DFT (PBE) run on MgCdS2 (R3m) finished: theoretical smallest direct gap = 1.857 eV